crystal	space group	case	theory	remark	result
GaN (wurtzite), Mg content 4.17% and Hf content 4.17% of cation sites	-	unstressed single-domain crystal, disorder represented by a single Ga44Mg2Hf2N48 quasirandom cell	DFT-PBEsol	not checked against measurements	piezoelectric constant e33 0.90 C/m²; piezoelectric constant e31 -0.45 C/m²; piezoelectric constant e15 -0.29 C/m²; piezoelectric constant e31,f of a clamped film -0.70 C/m²
CuAl2	No. 140	gold diffusion by exchange with a vacancy, substitutional on the Al site, paired with V_Al	optB86b-vdW on r2SCAN geometries	the same calculation in r2SCAN missed its lab check; an upper bound	activation energy of diffusion at a fixed vacancy concentration 0.23 eV
gas-phase DEA pathway of SO(OH)2 with SO(OH)⁻ as the ionic fragment and OH as the neutral fragment	-	parent molecule: sulfurous acid	r2SCAN-D4//ωB97X-D3(BJ)	not checked against measurements	thermochemical threshold energy at 0 K 2.13 eV
dissociative electron ionisation of an isolated InCl(PH3) molecule into In(PH3)⁺, atomic chlorine and 2 outgoing electrons	-	-	PBE0-D3(BJ)//ωB97X-D3(BJ)	not checked against measurements	thermochemical threshold energy at 0 K 9.64 eV
AlN (wurtzite), Li content 2.08% and Hf content 4.17% of cation sites	-	cell and ions relaxed to zero stress, single Al45Hf2LiN48 SQS cell	r2SCAN+rVV10	-	mean Born effective charge of N (perpendicular to c) -2.55 e; mean Born effective charge of N (along c) -2.72 e
Ge-I	-	As_Ge–N_Ge complex, at the measured lattice, charge 0, atom: Ge with 1 N at 1.94 Å and 3 Ge at 2.45 to 2.53 Å, 1.9 Å from the defect	HSE06 ΔSCF on r2SCAN geometries	such values missed their lab check; one k-point can split like atoms by about 0.3 eV	core-level Ge 2p binding-energy shift (relative to the perfect crystal) 0.48 eV
amorphous InGaZnO4 (cooled at 3 K/ps)	-	O atom (bonded to 2 In and 1 Ga; to 3 In and 1 Ga without the defect; 3.45 Å from the defect) at an O vacancy (charge 0; the missing O was bonded to 3 In; nearest metals In at 1.7 Å, In at 2.1 Å, In at 2.4 Å, Ga at 2.9 Å and Ga at 3.5 Å)	DFT (r2SCAN)	not checked against measurements; a learned potential made the glass; with the core hole its sign may differ	initial-state O 1s binding-energy shift (relative to its element's mean in the defect-free film) -0.33 eV; initial-state O 1s binding-energy shift (relative to the same atom without the defect) -0.32 eV
gas-phase dissociative ionization e⁻ + SnCl3(OSiMe3) → SnCl3⁺ + OSiMe3 + 2 e⁻	-	-	ωB97M-V//ωB97X-D3(BJ)	not checked against measurements	thermochemical threshold energy at 0 K 12.55 eV
wurtzite GaN with Sc on 16.7% of the cation sites	-	(0001) film at 0% biaxial strain, one quasi-random Ga40Sc8N48 cell, uniform polarization reversal through the layered hexagonal structure	DFT-PBEsol	the same calculation in r2SCAN+rVV10 missed its lab check; real films switch at far lower fields	intrinsic coercive field from the path's steepest slope (forward) 33.3 MV/cm; intrinsic coercive field from the path's steepest slope (backward) 33.6 MV/cm
Ga2O3 in the amorphous state	-	random O atom, pristine structure	r2SCAN with half a core hole	such values missed their lab check; a learned potential made the glass	centroid of the O K-edge absorption (over 528 to 548 eV, with 1 eV broadening, calibrated to ZnO's measured peak, mean over 32 sites) 539.45 eV; centroid of the O K-edge absorption (over 528 to 548 eV, with 1 eV broadening, calibrated to ZnO's measured peak, lowest of 32 sites) 538.86 eV; centroid of the O K-edge absorption (over 528 to 548 eV, with 1 eV broadening, calibrated to ZnO's measured peak, highest of 32 sites) 539.87 eV; scatter (1σ) of the centroid of the O K-edge absorption (over 32 sites) 0.21 eV; centroid of the O K-edge absorption (over 528 to 548 eV, with 1 eV broadening, calibrated to ZnO's measured peak, mean over the 28 sites where it's bonded to 3 Ga) 539.46 eV; centroid of the O K-edge absorption (over 528 to 548 eV, with 1 eV broadening, calibrated to ZnO's measured peak, mean over the 4 sites where it's bonded to 4 Ga) 539.38 eV
bare tungsten(110)	-	NH3 adsorbed on a full inhibitor layer of aniline (bound by aniline → C6H6N* + ½ H2; 2.0 per nm²), lateral cell area: 1.48 nm²	transition-state theory on rev-vdW-DF2//r2SCAN+rVV10	r2SCAN+rVV10 missed its lab check on layers' densities and losses; the reference surface relaxed to a lower form	Arrhenius activation energy of molecular desorption (250 °C) 0.58 eV; log10 of the rate constant of molecular desorption in s⁻¹ (150 °C) 9.6; log10 of the rate constant of molecular desorption in s⁻¹ (250 °C) 10.9; log10 of the rate constant of molecular desorption in s⁻¹ (350 °C) 11.8; log10 of the rate constant of molecular desorption in s⁻¹ (450 °C) 12.4
amorphous InGaZnO_x (In/Ga/Zn molar ratio 1/3/2)	-	metal with a share of the trapped electrons at interstitial H (charge -1; with two electrons trapped on metals)	DFT (r2SCAN)	such values missed their lab check, which had only other elements; a learned potential made the glass; some sites may ionize in a larger cell; some sites include a lasting rearrangement of the glass; most sites are probably less stable than at charge +1	size of the quadrupole coupling C_Q of ¹¹⁵In (mean over 14 sites where that is In) 317 MHz; size of the quadrupole coupling C_Q of ¹¹⁵In (lowest of 14 sites where that is In) 186 MHz; size of the quadrupole coupling C_Q of ¹¹⁵In (highest of 14 sites where that is In) 508 MHz; scatter (1σ) of the size of the quadrupole coupling C_Q of ¹¹⁵In (over 14 sites where that is In) 100 MHz; size of the quadrupole coupling C_Q of ¹¹⁵In (mean over the 5 sites where it's bonded to 3 O) 289 MHz; size of the quadrupole coupling C_Q of ¹¹⁵In (mean over the 6 sites where it's bonded to 4 O) 353 MHz
interstitial O in amorphous In-Zn oxide (In:Zn = 1:5)	-	at a site where it rests at charge 0 as a peroxide ion, with O bonded to Zn at 1.99 Å, In at 2.21 Å, and O bonded to Zn at 2.03 Å, In at 2.20 Å, In at 2.47 Å	hybrid DFT (HSE06)	a learned potential made the glass; not checked against measurements, and a related check on crystals missed; one site in one model	transition level above valence band (0/-2) 1.40 eV
hydrolytic cleavage of the silicon–oxygen bond of the SiO2 model compound SiF3-OSi(OH)3 facilitated by aqueous H2SO4	-	with 3 extra water molecules treated explicitly, 1 mol L⁻¹ preassembled etchant, via an associative pathway	r2SCAN-D4/SMD//B3LYP-D4	this method missed its lab check	Gibbs energy barrier at 25 °C (largest rise from the reactants or any minimum reached first) 44.7 kJ/mol; log10 of the Eyring rate per bond in s⁻¹ (25 °C, 1 mol/L of preassociated etchant) 5.0
HfF4(100) slab	-	ligand transfer F* + AlCl(CH3)2 → CH3* + AlFCl(CH3), which hands CH3 to a top Hf atom (originally bonded to 6 F), lateral cell area of 1.52 nm²	ωB97M-V//r2SCAN+rVV10	not checked against measurements	adsorption energy before reaction (negative if bound) -1.82 eV; reaction energy (from the separated reactants to the separated products) 0.31 eV; reaction energy (from the separated reactants to the adsorbed products, before desorption) -1.57 eV; desorption energy of the gaseous product 1.87 eV
pristine C54 TiSi2(001)	-	Cl atom (bonded to Hf, and to Ti of the surface; one of 3 alike) of intact adsorbed HfCl4, coverage 0.64 × 10¹⁴ cm⁻²	r2SCAN on r2SCAN+rVV10 geometries	the thin slab distorts; the surface is metastable, as it has a lower form; partly dissociated, with a bond stretched by over 18%	Bader charge of Cl (ground state) -0.69 e; Bader charge of Cl (with the core hole, counting its charge) -0.06 e; adsorbate's gain of Bader electrons with the core hole (which overstates the charge transfer) 0.57; range of the initial-state Cl 2p3/2 shifts over the like atoms (highest less lowest) 0.32 eV
Si(111) terminated with 1 ML H (one per top Si atom) and loaded with 3.5 HF/nm²	-	removal of one surface atom as SiF3(g), lateral cell area of 1.15 nm²	RPBE//r2SCAN+rVV10	not checked against measurements; a rebuilt layer, which a real surface needn't reach; an upper bound	removal energy (at the easiest site found, with any ligands taken from the surface) 2.74 eV
clean (0001) surface of ruthenium	-	N atom (in C6H18HfN3; bonded to 2 C and Hf) of the adsorbed product of the step Hf(NMe2)4 → Hf(NMe2)3* + NMe2*, coverage 0.99 × 10¹⁴ cm⁻²	r2SCAN ΔSCF on r2SCAN+rVV10 geometries	not checked against measurements; the product may have lower forms; the hole is probably overscreened in this small cell	core-level N 1s binding-energy shift (relative to N bonded to 2 C and Hf in gaseous Hf(NMe2)4, after adding the adsorbate-free surface's work function) 0.13 eV; final-state (screening) part of the N 1s shift (relative to N bonded to 2 C and Hf in gaseous Hf(NMe2)4, after adding the adsorbate-free surface's work function) -1.65 eV
clean wurtzite ZnO(10-10)	-	C atom (in C4H12HfN2; bonded to 3 H and N; C-N 1.47 Å; one of 3 alike) of the adsorbed product of the step Hf(NMe2)3* → Hf(NMe2)2* + NMe2* (earlier: Hf(NMe2)4 dissociates at its bond to NMe2), coverage 0.75 × 10¹⁴ cm⁻²	HSE06 ΔSCF on r2SCAN+rVV10 geometries	not checked against measurements; the product may have lower forms	core-level C 1s binding-energy shift (relative to C bonded to 3 H and N in gaseous Hf(NMe2)4) -0.31 eV
unmodified TiN (100) surface	-	ordered monolayer of the phosphonic acid C6H7O3P (R-PO(OH)2 → RPO3H* + ½ H2, R = phenyl), areal density 3.74 nm⁻², 1-molecule supercell	rev-vdW-DF2	this kind of calculation missed its lab check; such changes were mostly too negative	change in work function on coating 0.17 eV
dissociative (e,2e) ionization of gas-phase Ru(OH)2 to OH⁺ and neutral Ru(OH)	-	-	r2SCAN-D4//ωB97X-D3(BJ)	not checked against measurements	thermochemical threshold energy at 0 K 17.08 eV
gas-phase dissociative ionization e⁻ + SiMe3(NCO) → SiMe3⁺ + NCO + 2 e⁻	-	-	ωB97M-V//ωB97X-D3(BJ)	not checked against measurements	thermochemical threshold energy at 0 K 11.47 eV
the gas-phase dissociation HfEt(NMe2) → HfEt + NMe2	-	-	r2SCAN-D4//ωB97X-D3(BJ)	not checked against measurements; the spin-orbit correction may lower a closed shell slightly too much	bond dissociation energy at 0 K 3.92 eV
HfRuSb	No. 216	r2SCAN-optimized geometry	LAK + Boltzmann transport with a constant mean free path	the same calculation in r2SCAN missed its lab check	apparent carrier density from the size of the mean Hall coefficient at 295 K 2.88 ×10²² cm⁻³; Hall mobility at 295 K per nm of mean free path 2.04 cm²/(V s)
bare platinum(111)	-	reaction MoO2Cl2 → MoO2Cl* + Cl* at a full inhibitor layer of ethanol (bound by EtOH → C2H5O* + ½ H2; 4.2 per nm²), lateral cell area: 1.67 nm²	r2SCAN+rVV10	the inhibitors move aside, over an unknown barrier; the reference layer relaxed to a lower form	Bader charge of the reacting Mo atom at the transition state 2.19 e; Bader charge of the reacting Cl atom at the transition state -0.46 e
decomposition of adsorbed Rh(PF3)4 to adsorbed Rh(PF3)3 and adsorbed PF3 on the Rh(111) surface	-	-	optB88-vdW//rev-vdW-DF2	this method puts whole depositions too far uphill; a bond is so stretched that an adsorbate may be little more than its pieces	reaction energy (each species adsorbed separately) -1.65 eV
polar orthorhombic (Pca21) HfO2 with Ti on 9.38% of the cation sites	-	cell and ions relaxed to zero stress, single Hf29Ti3O64 SQS cell	r2SCAN+rVV10	-	effective coordination number of Ti 5.8; mean bond length of Ti 2.006 Å; effective coordination number of Hf 6.8; mean bond length of Hf 2.127 Å; effective coordination number of O 3.4; mean bond length of O 2.113 Å
[MnO3(OH)]⁻ = [MnO4]²⁻ + H⁺ (aqueous)	-	-	ωB97M-V/SMD//B3LYP-D4 with 12 explicit outer waters	this method missed its lab check; the method's mean absolute error on like measurements is 1.6 log units; a relaxation didn't converge	pKa at 25 °C 7.2; standard Gibbs energy of reaction at 25 °C 41.4 kJ/mol
free pair of neutral phosphorus and molybdenum atoms	-	lowest-energy state found, with respect to the isolated atoms	scalar-relativistic LDA	not checked against measurements	interaction energy (0.5 Å apart) 1179.6 eV; interaction energy (0.6 Å apart) 671.6 eV; interaction energy (0.7 Å apart) 412.8 eV; interaction energy (0.8 Å apart) 262.3 eV; interaction energy (0.9 Å apart) 166.2 eV; interaction energy (1 Å apart) 103.9 eV
amorphous Ga-Zn oxide (Ga:Zn = 5:1)	-	Ga atom (neighbours O at 1.84, 1.85, 1.88 and 1.88 Å; nearest metal Ga at 2.97 Å; 4.73 Å from the defect) at an O vacancy (charge +1; the missing O was bonded to 2 Ga and 1 Zn; nearest metals Ga at 1.9 Å, Ga at 2.0 Å, Zn at 2.5 Å, Ga at 3.0 Å and Ga at 3.2 Å)	HSE06 on r2SCAN geometries	not checked against measurements; a learned potential made the glass; this method's Ga and In couplings were 30 to 70% too small in two measured radicals; the isotropic part lacks core polarization; this form is never the stable one in HSE06	isotropic ⁶⁹Ga hyperfine coupling 63.6 MHz; principal ⁶⁹Ga hyperfine value (smallest in size) 60.5 MHz; principal ⁶⁹Ga hyperfine value (middle in size) 61.2 MHz; principal ⁶⁹Ga hyperfine value (largest in size) 69.2 MHz
SiC	No. 186	sodium interstitial at the 30-degree C-core basal-plane Shockley partial, 4H polytype, Burgers vector 1/3⟨1-100⟩, line along ⟨11-20⟩, glide plane (0001), core structure: glide set, with its core atoms paired along the line, one defect per 12.3 Å of line	DFT (r2SCAN)	this method missed its lab check in Si	binding energy to the dislocation (positive if they attract, Fermi level 0.44 eV above the valence band) 3.17 eV; binding energy to the dislocation (positive if they attract, Fermi level 1.85 eV above the valence band) 3.37 eV
substrate-free 1L 2H-MoTe2 with one F adatom	-	-	hybrid DFT (HSE06)	such sites, shapes and spins missed their lab check	height of the F atom above the sheet's outer atomic plane (charge 0) 1.65 Å; Bader charge of the F atom (charge 0) -0.74 e; net spin moment (charge -1) 0.0 μB; distance from the F atom to its nearest neighbour, Te (charge -1) 2.58 Å; height of the F atom above the sheet's outer atomic plane (charge -1) 1.61 Å; Bader charge of the F atom (charge -1) -0.82 e